{"compound": "ZnTe", "space_group": "P4/nmm", "method": "r²SCAN+D4", "net magnetic moment [μB/atom]": 0.0}
{"compound": "LaPd2Al2", "space_group": "P4/nmm", "method": "r²SCAN+rVV10", "net magnetic moment [μB/atom]": 0.0}